We ran r2SCAN meta-GGA on V3Mo5 [P4/mmm, #123] and found that its electrical resistivity of a square nanowire 8 nm wide at 300 K (r2SCAN, with any SOC correction) is 15.6 μΩ·cm, its Drude scattering time τ at 300 K is 16.6 fs, its ρ_ph(77 K) from Ziman's formula (r2SCAN, with any SOC correction) is 0.54 μΩ·cm, its ħω_p (r²SCAN) is 7.14 eV, its relative increase in electron-phonon resistivity with temperature at 300 K in r²SCAN (spin-orbit correction included, if any) is 0.394 % per K and its resistivity anisotropy ρ_max/ρ_min (r2SCAN, with any spin-orbit correction) is 1.19.
We ran r2SCAN meta-GGA on LaNi3Rh2 [Cmmm, #65] and found that its electrical resistivity of a square nanowire 8 nm wide at 300 K (r2SCAN, with any SOC correction) is 31.5 μΩ·cm, its Drude scattering time τ at 300 K is 10.5 fs, its ρ_ph(77 K) from Ziman's formula (r2SCAN, with any SOC correction) is 4.17 μΩ·cm, its ħω_p (r²SCAN) is 4.29 eV, its relative increase in electron-phonon resistivity with temperature at 300 K in r²SCAN (spin-orbit correction included, if any) is 0.360 % per K and its resistivity anisotropy ρ_max/ρ_min (r2SCAN, with any spin-orbit correction) is 1.12.
When Ti4C3N [R-3m, #166] (spin-orbit: if heavy) is calculated with r2SCAN meta-GGA, the electrical resistivity of a square nanowire 8 nm wide at 300 K (r2SCAN, with any SOC correction) is 30.5 μΩ·cm.
When Ti2AlN [P63/mmc] is calculated with r2SCAN meta-GGA, the electrical resistivity of a square nanowire 8 nm wide at 300 K (r2SCAN, with any SOC correction) is 29.0 μΩ·cm, the Drude momentum relaxation time of electrons at 300 K in r2SCAN, with any spin-orbit coupling correction included is 17.6 fs, the ρ_ph(77 K) from Ziman's formula (r2SCAN, with any SOC correction) is 0.95 μΩ·cm, the ħω_p (r2SCAN, incl. any SOC correction) is 3.94 eV, the relative increase in electron-phonon resistivity with temperature at 300 K in r²SCAN (spin-orbit correction included, if any) is 0.456 % per K and the resistivity anisotropy ρ_max/ρ_min (r2SCAN, with any spin-orbit correction) is 1.51.
When cobalt digermanide [Fm-3m, #225] is calculated with r2SCAN meta-GGA, the electrical resistivity of a square nanowire 8 nm wide at 300 K (r2SCAN, with any SOC correction) is 29.9 μΩ·cm, the Drude momentum relaxation time of electrons at 300 K in r2SCAN, with any spin-orbit coupling correction included is 7.9 fs, the ρ_ph(77 K) from Ziman's formula (r2SCAN, with any SOC correction) is 2.95 μΩ·cm, the ħω_p (r2SCAN, incl. any SOC correction) is 5.69 eV, the relative increase in electron-phonon resistivity with temperature at 300 K in r²SCAN (spin-orbit correction included, if any) is 0.363 % per K and the resistivity anisotropy ρ_max/ρ_min (r2SCAN, with any spin-orbit correction) is 1.00.
We ran r2SCAN meta-GGA on ordered Sc1.5In0.5N [P63/mmc, #194] and found that its electrical resistivity of a square nanowire 8 nm wide at 300 K (r2SCAN, with any SOC correction) is 21.5 μΩ·cm, its Drude momentum relaxation time of electrons at 300 K in r2SCAN, with any spin-orbit coupling correction included is 16.3 fs, its ρ_ph(77 K) from Ziman's formula (r2SCAN, with any SOC correction) is 2.33 μΩ·cm, its ħω_p (r2SCAN, incl. any SOC correction) is 4.11 eV, its phonon-limited TCR at 300 K is 0.405 % per K and its resistivity anisotropy ρ_max/ρ_min (r2SCAN, with any spin-orbit correction) is 15.43.
When Y5Mg4Ru4 [I4/m] is calculated with r2SCAN meta-GGA, the electrical resistivity of a square nanowire 8 nm wide at 300 K (r2SCAN, with any SOC correction) is 43.6 μΩ·cm, the Drude momentum relaxation time of electrons at 300 K in r2SCAN, with any spin-orbit coupling correction included is 14.6 fs, the ρ_ph(77 K) from Ziman's formula (r2SCAN, with any SOC correction) is 8.49 μΩ·cm, the ħω_p (r2SCAN, incl. any SOC correction) is 2.80 eV, the phonon-limited TCR at 300 K is 0.348 % per K and the resistivity anisotropy ρ_max/ρ_min (r2SCAN, with any spin-orbit correction) is 1.75.
We ran r2SCAN meta-GGA on ZnAl2 [P-3m1, #164] and found that its electrical resistivity of a square nanowire 8 nm wide at 300 K (r2SCAN, with any SOC correction) is 8.6 μΩ·cm, its Drude momentum relaxation time of electrons at 300 K in r2SCAN, with any spin-orbit coupling correction included is 10.4 fs, its ρ_ph(77 K) from Ziman's formula (r2SCAN, with any SOC correction) is 0.50 μΩ·cm, its ħω_p (r2SCAN, incl. any SOC correction) is 11.23 eV, its relative increase in electron-phonon resistivity with temperature at 300 K in r²SCAN (spin-orbit correction included, if any) is 0.379 % per K and its maximum-to-minimum directional resistivity ratio is 1.14.
We ran r2SCAN meta-GGA on Sc3AsS2 [Immm, #71] (spin-orbit: if heavy) and found that its electrical resistivity of a square nanowire 8 nm wide at 300 K (r2SCAN, with any SOC correction) is 30.8 μΩ·cm.
When Sc5AsSe5 [C2/m, #12] is calculated with r2SCAN meta-GGA, the electrical resistivity of a square nanowire 8 nm wide at 300 K (r2SCAN, with any SOC correction) is 39.3 μΩ·cm, the Drude momentum relaxation time of electrons at 300 K in r2SCAN, with any spin-orbit coupling correction included is 14.4 fs, the phonon-limited electrical resistivity at 77 K from the Ziman formula is 3.38 μΩ·cm, the ħω_p (r2SCAN, incl. any SOC correction) is 3.46 eV, the relative increase in electron-phonon resistivity with temperature at 300 K in r²SCAN (spin-orbit correction included, if any) is 0.378 % per K and the resistivity anisotropy ρ_max/ρ_min (r2SCAN, with any spin-orbit correction) is 1.43.
We ran r2SCAN meta-GGA on Nb3Cu [P4/nmm, #129] and found that its electrical resistivity of a square nanowire 8 nm wide at 300 K (r2SCAN, with any SOC correction) is 29.1 μΩ·cm, its Drude momentum relaxation time of electrons at 300 K in r2SCAN, with any spin-orbit coupling correction included is 6.3 fs, its ρ_ph(77 K) from Ziman's formula (r2SCAN, with any SOC correction) is 3.99 μΩ·cm, its ħω_p (r2SCAN, incl. any SOC correction) is 5.53 eV, its relative increase in electron-phonon resistivity with temperature at 300 K in r²SCAN (spin-orbit correction included, if any) is 0.361 % per K and its maximum-to-minimum directional resistivity ratio is 2.13.
When SrAg2 [Imma, #74] is calculated with r2SCAN meta-GGA, the electrical resistivity of a square nanowire 8 nm wide at 300 K (r2SCAN, with any SOC correction) is 22.6 μΩ·cm, the Drude momentum relaxation time of electrons at 300 K in r2SCAN, with any spin-orbit coupling correction included is 23.2 fs, the phonon-limited electrical resistivity at 77 K from the Ziman formula is 2.18 μΩ·cm, the ħω_p (r2SCAN, incl. any SOC correction) is 4.56 eV, the relative increase in electron-phonon resistivity with temperature at 300 K in r²SCAN (spin-orbit correction included, if any) is 0.342 % per K and the resistivity anisotropy ρ_max/ρ_min (r2SCAN, with any spin-orbit correction) is 1.65.
When CaY2S3 [P-3m1, #164] is calculated with r2SCAN meta-GGA, the electrical resistivity of a square nanowire 8 nm wide at 300 K (r2SCAN, with any SOC correction) is 54.2 μΩ·cm, the Drude momentum relaxation time of electrons at 300 K in r2SCAN, with any spin-orbit coupling correction included is 8.2 fs, the phonon-limited electrical resistivity at 77 K from the Ziman formula is 7.78 μΩ·cm, the ħω_p (r2SCAN, incl. any SOC correction) is 3.50 eV, the relative increase in electron-phonon resistivity with temperature at 300 K in r²SCAN (spin-orbit correction included, if any) is 0.364 % per K and the resistivity anisotropy ρ_max/ρ_min (r2SCAN, with any spin-orbit correction) is 4.17.
When Zr6N5 [C2/m] is calculated with r2SCAN meta-GGA, the electrical resistivity of a square nanowire 8 nm wide at 300 K (r2SCAN, with any SOC correction) is 53.8 μΩ·cm, the Drude momentum relaxation time of electrons at 300 K in r2SCAN, with any spin-orbit coupling correction included is 7.9 fs, the ρ_ph(77 K) from Ziman's formula (r2SCAN, with any SOC correction) is 3.61 μΩ·cm, the ħω_p (r2SCAN, incl. any SOC correction) is 3.82 eV, the relative increase in electron-phonon resistivity with temperature at 300 K in r²SCAN (spin-orbit correction included, if any) is 0.439 % per K and the resistivity anisotropy ρ_max/ρ_min (r2SCAN, with any spin-orbit correction) is 1.42.
When B27-titanium monoboride is calculated with r2SCAN meta-GGA, the electrical resistivity of a square nanowire 8 nm wide at 300 K (r2SCAN, with any SOC correction) is 14.8 μΩ·cm, the Drude momentum relaxation time of electrons at 300 K in r2SCAN, with any spin-orbit coupling correction included is 15.5 fs, the phonon-limited electrical resistivity at 77 K from the Ziman formula is 0.73 μΩ·cm, the ħω_p (r2SCAN, incl. any SOC correction) is 4.48 eV, the relative increase in electron-phonon resistivity with temperature at 300 K in r²SCAN (spin-orbit correction included, if any) is 0.467 % per K and the resistivity anisotropy ρ_max/ρ_min (r2SCAN, with any spin-orbit correction) is 2.56.
We ran r2SCAN meta-GGA on MAX-phase Zr2InN and found that its electrical resistivity of a square nanowire 8 nm wide at 300 K (r2SCAN, with any SOC correction) is 47.8 μΩ·cm, its Drude momentum relaxation time of electrons at 300 K in r2SCAN, with any spin-orbit coupling correction included is 11.3 fs, its ρ_ph(77 K) from Ziman's formula (r2SCAN, with any SOC correction) is 3.95 μΩ·cm, its ħω_p (r2SCAN, incl. any SOC correction) is 3.74 eV, its relative increase in electron-phonon resistivity with temperature at 300 K in r²SCAN (spin-orbit correction included, if any) is 0.393 % per K and its maximum-to-minimum directional resistivity ratio is 1.14.
When Er2Cu2In [P4/mbm, #127] is calculated with r2SCAN meta-GGA, the electrical resistivity of a square nanowire 8 nm wide at 300 K (r2SCAN, with any SOC correction) is 31.4 μΩ·cm, the Drude momentum relaxation time of electrons at 300 K in r2SCAN, with any spin-orbit coupling correction included is 7.3 fs, the ρ_ph(77 K) from Ziman's formula (r2SCAN, with any SOC correction) is 8.46 μΩ·cm, the ħω_p (r2SCAN, incl. any SOC correction) is 4.02 eV, the phonon-limited TCR at 300 K is 0.346 % per K and the resistivity anisotropy ρ_max/ρ_min (r2SCAN, with any spin-orbit correction) is 2.05.
We ran r2SCAN meta-GGA on MgIn5S8 [F-43m, #216] and found that its electrical resistivity of a square nanowire 8 nm wide at 300 K (r2SCAN, with any SOC correction) is 132.1 μΩ·cm, its Drude momentum relaxation time of electrons at 300 K in r2SCAN, with any spin-orbit coupling correction included is 6.4 fs, its ρ_ph(77 K) from Ziman's formula (r2SCAN, with any SOC correction) is 15.06 μΩ·cm, its ħω_p (r²SCAN) is 2.80 eV, its relative increase in electron-phonon resistivity with temperature at 300 K in r²SCAN (spin-orbit correction included, if any) is 0.368 % per K and its resistivity anisotropy ρ_max/ρ_min (r2SCAN, with any spin-orbit correction) is 1.00.
When Sc3RhZn2 [Cmmm, #65] is calculated with r2SCAN meta-GGA, the electrical resistivity of a square nanowire 8 nm wide at 300 K (r2SCAN, with any SOC correction) is 21.4 μΩ·cm, the Drude momentum relaxation time of electrons at 300 K in r2SCAN, with any spin-orbit coupling correction included is 11.4 fs, the ρ_ph(77 K) from Ziman's formula (r2SCAN, with any SOC correction) is 3.73 μΩ·cm, the ħω_p (r2SCAN, incl. any SOC correction) is 4.35 eV, the phonon-limited TCR at 300 K is 0.361 % per K and the resistivity anisotropy ρ_max/ρ_min (r2SCAN, with any spin-orbit correction) is 2.29.
When Ti3ZnO [Cmcm, #63] is calculated with r2SCAN meta-GGA, the electrical resistivity of a square nanowire 8 nm wide at 300 K (r2SCAN, with any SOC correction) is 27.3 μΩ·cm, the Drude momentum relaxation time of electrons at 300 K in r2SCAN, with any spin-orbit coupling correction included is 9.6 fs, the ρ_ph(77 K) from Ziman's formula (r2SCAN, with any SOC correction) is 4.84 μΩ·cm, the ħω_p (r2SCAN, incl. any SOC correction) is 3.37 eV, the relative increase in electron-phonon resistivity with temperature at 300 K in r²SCAN (spin-orbit correction included, if any) is 0.396 % per K and the maximum-to-minimum directional resistivity ratio is 4.80.
We ran r2SCAN meta-GGA on CuIn2Se4 [Fd-3m, #227] (spin-orbit: if heavy) and found that its electrical resistivity of a square nanowire 8 nm wide at 300 K (r2SCAN, with any SOC correction) is 76.8 μΩ·cm.
We ran r2SCAN meta-GGA on LiBa4Ag3 [Pmm2, #25] and found that its electrical resistivity of a square nanowire 8 nm wide at 300 K (r2SCAN, with any SOC correction) is 51.4 μΩ·cm, its Drude momentum relaxation time of electrons at 300 K in r2SCAN, with any spin-orbit coupling correction included is 10.8 fs, its ρ_ph(77 K) from Ziman's formula (r2SCAN, with any SOC correction) is 12.02 μΩ·cm, its ħω_p (r2SCAN, incl. any SOC correction) is 2.91 eV, its relative increase in electron-phonon resistivity with temperature at 300 K in r²SCAN (spin-orbit correction included, if any) is 0.342 % per K and its resistivity anisotropy ρ_max/ρ_min (r2SCAN, with any spin-orbit correction) is 2.61.
When SrCa2Zn4 [Immm] is calculated with r2SCAN meta-GGA, the electrical resistivity of a square nanowire 8 nm wide at 300 K (r2SCAN, with any SOC correction) is 29.1 μΩ·cm, the Drude momentum relaxation time of electrons at 300 K in r2SCAN, with any spin-orbit coupling correction included is 7.7 fs, the ρ_ph(77 K) from Ziman's formula (r2SCAN, with any SOC correction) is 5.74 μΩ·cm, the ħω_p (r2SCAN, incl. any SOC correction) is 4.73 eV, the relative increase in electron-phonon resistivity with temperature at 300 K in r²SCAN (spin-orbit correction included, if any) is 0.346 % per K and the maximum-to-minimum directional resistivity ratio is 1.54.
When Ti3ON3 [I-43m, #217] is calculated with r2SCAN meta-GGA, the electrical resistivity of a square nanowire 8 nm wide at 300 K (r2SCAN, with any SOC correction) is 181.3 μΩ·cm, the Drude momentum relaxation time of electrons at 300 K in r2SCAN, with any spin-orbit coupling correction included is 8.2 fs, the phonon-limited electrical resistivity at 77 K from the Ziman formula is 11.60 μΩ·cm, the ħω_p (r2SCAN, incl. any SOC correction) is 2.07 eV, the relative increase in electron-phonon resistivity with temperature at 300 K in r²SCAN (spin-orbit correction included, if any) is 0.451 % per K and the resistivity anisotropy ρ_max/ρ_min (r2SCAN, with any spin-orbit correction) is 1.00.